## AlGdH6 [R-3m, no. 166], on the lattice of PrAlH6
PBEsol results
mean nearest-neighbour (NN) spacing: 1.809 Å
⟨dNN⟩ (Gd site, 12-fold coordination): 2.317 Å

## Zn3Ni2Nb2 [C2/m, no. 12], +2% uniaxial strain along [010], other dimensions held
r2SCAN results
mean nearest-neighbour (NN) spacing: 2.449 Å
shortest bond length from Ni to its first coordination sphere: 2.415 Å
maximum first-shell Ni–neighbour separation r_max: 2.810 Å

## C4H5BrClN3 [P-1, no. 2], +4.5% biaxial strain in the (001) plane, other dimensions held
HSE06+D3 results
mean nearest-neighbour (NN) spacing: 1.237 Å
shortest bond length from Br to its first coordination sphere: 1.870 Å
maximum first-shell Br–neighbour separation r_max: 1.870 Å

## lime (CaO), +2.4% uniaxial strain along [110], other dimensions held
HSE06 results
mean nearest-neighbour (NN) spacing: 2.399 Å
shortest bond length from Ca to its first coordination sphere: 2.399 Å
maximum first-shell Ca–neighbour separation r_max: 2.428 Å

## CuTaF6 [P42/mcm], on the lattice of NaTaF6
r2SCAN results
mean nearest-neighbour (NN) spacing: 1.961 Å
⟨dNN⟩ (Cu site, 4-fold coordination): 2.275 Å

## PdPt2Ni2Ru [P4/mmm, no. 123], +2% biaxial strain in the (001) plane, other dimensions held
PBEsol results
mean nearest-neighbour (NN) spacing: 2.645 Å
shortest bond length from Ru to its first coordination sphere: 2.717 Å
maximum first-shell Ru–neighbour separation r_max: 2.744 Å

## MnTa2Se4 [C2/m, no. 12], spins up-up-down
PBEsol results
mean nearest-neighbour (NN) spacing: 2.579 Å

## BaNaNiF6 [C2], on the lattice of BaCuNiF6
PBEsol results
mean nearest-neighbour (NN) spacing: 1.978 Å
⟨dNN⟩ (Na site, 4-fold coordination): 2.194 Å

## Pb4CdS4Se [R3m, no. 160], +2.25% uniaxial strain along [11-20], other dimensions held
r2SCAN results
mean nearest-neighbour (NN) spacing: 2.906 Å
shortest bond length from Pb to its first coordination sphere: 2.945 Å
maximum first-shell Pb–neighbour separation r_max: 3.104 Å

## Sn2CaTe3 [P-3m1, no. 164], +2% biaxial strain in the (0001) plane, other dimensions held
HSE06 results
mean nearest-neighbour (NN) spacing: 3.234 Å
shortest bond length from Sn to its first coordination sphere: 3.224 Å
maximum first-shell Sn–neighbour separation r_max: 3.248 Å

## SnPbO3 [I4/mcm, no. 140], +1.5% biaxial strain in the (001) plane, other dimensions held
HSE06 results
mean nearest-neighbour (NN) spacing: 2.190 Å
shortest bond length from Pb to its first coordination sphere: 2.659 Å
maximum first-shell Pb–neighbour separation r_max: 2.896 Å

## Be2Zn3S3Te2 [R3m], +1.8% shear strain between [0001] and [1-100]
HSE06 results
mean nearest-neighbour (NN) spacing: 2.304 Å
shortest bond length from Be to its first coordination sphere: 2.074 Å
maximum first-shell Be–neighbour separation r_max: 2.417 Å

## MgHf4C2As [P-6m2, no. 187], +1.6% uniaxial strain along [0001], other dimensions held
r2SCAN results
mean nearest-neighbour (NN) spacing: 2.477 Å
shortest bond length from Mg to its first coordination sphere: 3.343 Å
maximum first-shell Mg–neighbour separation r_max: 3.344 Å

## CrMo11 [Cmmm, no. 65], on the lattice of V11Cr
r2SCAN results
mean nearest-neighbour (NN) spacing: 2.543 Å
d_avg (Mo site to first-shell neighbours): 2.690 Å

## Co2Sc2Mg3 [C2/m, no. 12], on the lattice of Mg3Y2Co2
PBEsol results
mean nearest-neighbour (NN) spacing: 2.558 Å
⟨dNN⟩ (Sc site, 15-fold coordination): 3.200 Å

## ordered Sn0.5Si6.5Pb [P-42m, no. 111], on the lattice of SnGe2Si13
r2SCAN results
mean nearest-neighbour (NN) spacing: 2.359 Å
⟨dNN⟩ (Pb site, 4-fold coordination): 2.530 Å